Simulation summary

r²SCAN+rVV10 predicts that a neutral Se-on-W antisite (site 1 of 3) in W3MoSeTe7 [P3m1] (36-atom cell) has a mean radial displacement of the defect's first coordination shell (positive outward) of 0.152 Å and a largest host-atom relaxation distance of 0.312 Å.
r2SCAN gives a neutral antimony-site vacancy (site 4 of 4) in In6AlSb7 [I-4m2] (28-atom cell) a mean radial displacement of the defect's first coordination shell (positive outward) of -0.232 Å and a largest host-atom relaxation distance of 1.200 Å.
PBEsol predicts that a neutral silicon-site vacancy (site 8 of 11) in GeSi15 [Pmm2] (32-atom cell) has a mean radial displacement of the defect's first coordination shell (positive outward) of -0.190 Å and a largest host-atom relaxation distance of 0.240 Å.
r2SCAN gives a neutral antimony-site vacancy (site 2 of 6) in InGaAl2Sb4 [Amm2] (32-atom cell) a mean radial displacement of the defect's first coordination shell (positive outward) of -0.237 Å and a largest host-atom relaxation distance of 1.194 Å.
r2SCAN predicts that a neutral tantalum-site vacancy in Hf3TaC2N2 [Cmmm] (32-atom cell) has a mean radial displacement of the defect's first coordination shell (positive outward) of 0.124 Å and a largest host-atom relaxation distance of 0.143 Å.
r2SCAN gives a neutral nickel-site vacancy (site 3 of 5) in Mn3FeNi12 [Cmmm] (32-atom cell) a mean radial displacement of the defect's first coordination shell (positive outward) of -0.012 Å and a largest host-atom relaxation distance of 0.091 Å.
r2SCAN gives a neutral hafnium-on-germanium antisite in HfRh6Ge3P [P-6m2] (33-atom cell) a mean radial displacement of the defect's first coordination shell (positive outward) of 0.070 Å and a largest host-atom relaxation distance of 0.185 Å.
r2SCAN gives a neutral strontium-site vacancy (8-fold site) in Sr2As [I4/mmm] (30-atom cell) a mean radial displacement of the defect's first coordination shell (positive outward) of -0.136 Å and a largest host-atom relaxation distance of 0.499 Å.
r2SCAN gives a neutral ruthenium-on-aluminum antisite in RuAl12 [Im-3] (26-atom cell) a mean radial displacement of the defect's first coordination shell (positive outward) of -0.064 Å and a largest host-atom relaxation distance of 0.233 Å.
r2SCAN predicts that a neutral copper-site vacancy in Cu2CdSnS3Se [Cm] (32-atom cell) has a mean radial displacement of the defect's first coordination shell (positive outward) of -0.027 Å and a largest host-atom relaxation distance of 0.147 Å.
r2SCAN gives a neutral Pd vacancy in Y2Pd2Al [P4/mbm] (30-atom cell) a mean radial displacement of the defect's first coordination shell (positive outward) of -0.006 Å and a largest host-atom relaxation distance of 0.144 Å.
r2SCAN gives a neutral Al-on-Nb antisite in D022 NbAl3 [I4/mmm] (36-atom cell) a mean radial displacement of the defect's first coordination shell (positive outward) of 0.009 Å and a largest host-atom relaxation distance of 0.025 Å.
r2SCAN gives a neutral gold-site vacancy (site 2 of 4) in Au7Ag3 [P-1] (30-atom cell) a mean radial displacement of the defect's first coordination shell (positive outward) of -0.043 Å and a largest host-atom relaxation distance of 0.073 Å.
r²SCAN+rVV10 gives a neutral Se vacancy (site 3 of 5) in Hf3Sn2S5Se5 [P3m1] (45-atom cell) a mean radial displacement of the defect's first coordination shell (positive outward) of 0.357 Å and a largest host-atom relaxation distance of 0.377 Å.
r2SCAN gives a neutral Au vacancy (4-fold site) in Y2PdAu3Ga4 [P-4m2] (30-atom cell) a mean radial displacement of the defect's first coordination shell (positive outward) of -0.529 Å and a largest host-atom relaxation distance of 0.537 Å.
r2SCAN gives a neutral cadmium-site vacancy (4-fold site) in Cd2OS [Pnma] (32-atom cell) (remark: doubtful: the result may have an error that comes from the set-up or the analysis) a mean radial displacement of the defect's first coordination shell (positive outward) of 0.435 Å.
r2SCAN predicts that a neutral mercury-site vacancy in Cs2K2HgAs2 [R-3m] (28-atom cell) has a mean radial displacement of the defect's first coordination shell (positive outward) of -1.159 Å and a largest host-atom relaxation distance of 1.159 Å.
r²SCAN+D3(BJ) predicts that a neutral platinum-site vacancy (next to 1 S and 5 Se) in TaPt2SSe5 [Cm] (36-atom cell) has a mean radial displacement of the defect's first coordination shell (positive outward) of 0.042 Å and a largest host-atom relaxation distance of 0.757 Å.
r2SCAN gives a neutral niobium-site vacancy (next to 5 Al, 7 Co and 4 Nb) in NbCoAl [Amm2] (36-atom cell) a mean radial displacement of the defect's first coordination shell (positive outward) of -0.024 Å and a largest host-atom relaxation distance of 0.277 Å.
r2SCAN predicts that a neutral Al-on-Sc antisite (site 4 of 4) in Y3Sc4AlN8 [P2] (32-atom cell) has a mean radial displacement of the defect's first coordination shell (positive outward) of -0.054 Å and a largest host-atom relaxation distance of 0.201 Å.
r2SCAN gives a neutral molybdenum-site vacancy in NbV2Mo [P4/mmm] (32-atom cell) a mean radial displacement of the defect's first coordination shell (positive outward) of -0.048 Å and a largest host-atom relaxation distance of 0.049 Å.
r2SCAN gives a neutral germanium-site vacancy (site 2 of 12) in Ge3Si [Cm] (64-atom cell) a mean radial displacement of the defect's first coordination shell (positive outward) of -0.227 Å and a largest host-atom relaxation distance of 0.288 Å.
PBEsol predicts that a neutral gallium-site vacancy (site 2 of 6) in Ga6Al2As3Sb5 [Pm] (32-atom cell) has a mean radial displacement of the defect's first coordination shell (positive outward) of -0.358 Å and a largest host-atom relaxation distance of 0.433 Å.
r2SCAN gives a neutral rhodium-site vacancy in SrMgRh4 [F-43m] (24-atom cell) a mean radial displacement of the defect's first coordination shell (positive outward) of 0.075 Å and a largest host-atom relaxation distance of 0.190 Å.